When SrAg₂Au [Cmcm, #63] is calculated with r2SCAN, the absorption of a small sphere in water (400 to 700 nm) is 27 μm²/μm³ and the absorption of a small sphere in water (700 to 1350 nm) is 5.0 μm²/μm³.
We ran r2SCAN on Ca₂YMg₉ [R-3m, #166] and found that its absorption of a small sphere in water (400 to 700 nm) is 20 μm²/μm³ and its absorption of a small sphere in water (700 to 1350 nm) is 4.1 μm²/μm³.
When Mg4IrZn2 [R-3m] is calculated with r2SCAN, the absorption of a small sphere in water (400 to 700 nm) is 16 μm²/μm³ and the absorption of a small sphere in water (700 to 1350 nm) is 4.6 μm²/μm³.
When AgTe3 [Im-3m] is calculated with r2SCAN+rVV10, the absorption of a small sphere in water (400 to 700 nm) is 37 μm²/μm³ and the absorption of a small sphere in water (700 to 1350 nm) is 1.3 μm²/μm³.
When CrRh₂Ir [P4/mmm, #123] is calculated with r2SCAN, the absorption of a small sphere in water (400 to 700 nm) is 9.1 μm²/μm³ and the absorption of a small sphere in water (700 to 1350 nm) is 2.2 μm²/μm³.
We ran r2SCAN on EuCu₆P₂ [P4/mmm, #123] and found that its absorption of a small sphere in water (400 to 700 nm) is 23 μm²/μm³ and its absorption of a small sphere in water (700 to 1350 nm) is 7.4 μm²/μm³.
We ran r2SCAN on Sc₂AuAl [P4/mmm, #123] and found that its absorption of a small sphere in water (400 to 700 nm) is 19 μm²/μm³ and its absorption of a small sphere in water (700 to 1350 nm) is 7.5 μm²/μm³.
We ran r2SCAN on Pr3Ag4Sn4 [Immm] and found that its absorption of a small sphere in water (400 to 700 nm) is 12 μm²/μm³ and its absorption of a small sphere in water (700 to 1350 nm) is 4.9 μm²/μm³.
When LaPdAuGe₂ [P4/nmm, #129] is calculated with r2SCAN, the absorption of a small sphere in water (400 to 700 nm) is 19 μm²/μm³ and the absorption of a small sphere in water (700 to 1350 nm) is 7.5 μm²/μm³.
When Y4ScAl2 [R-3m] is calculated with r2SCAN, the absorption of a small sphere in water (400 to 700 nm) is 20 μm²/μm³ and the absorption of a small sphere in water (700 to 1350 nm) is 6.0 μm²/μm³.
We ran r2SCAN on YbZn₁₃ [Fm-3c, #226] and found that its absorption of a small sphere in water (400 to 700 nm) is 7.3 μm²/μm³ and its absorption of a small sphere in water (700 to 1350 nm) is 2.5 μm²/μm³.
We ran r2SCAN on Sc3HfZr4N8 [R-3m] and found that its absorption of a small sphere in water (400 to 700 nm) is 50 μm²/μm³ and its absorption of a small sphere in water (700 to 1350 nm) is 2.0 μm²/μm³.
We ran r2SCAN on Ta₆PtSb [Pm-3, #200] and found that its absorption of a small sphere in water (400 to 700 nm) is 11 μm²/μm³ and its absorption of a small sphere in water (700 to 1350 nm) is 3.3 μm²/μm³.
We ran r2SCAN on Ca3Y3ScS8 [R-3m] and found that its absorption of a small sphere in water (400 to 700 nm) is 2.7 μm²/μm³ and its absorption of a small sphere in water (700 to 1350 nm) is 26 μm²/μm³.
When CaMgIn [P6₃/mmc, #194] is calculated with r2SCAN, the absorption of a small sphere in water (400 to 700 nm) is 23 μm²/μm³ and the absorption of a small sphere in water (700 to 1350 nm) is 5.3 μm²/μm³.
When LaPd₂GaGe [P4/nmm, #129] is calculated with r2SCAN, the absorption of a small sphere in water (400 to 700 nm) is 27 μm²/μm³ and the absorption of a small sphere in water (700 to 1350 nm) is 6.5 μm²/μm³.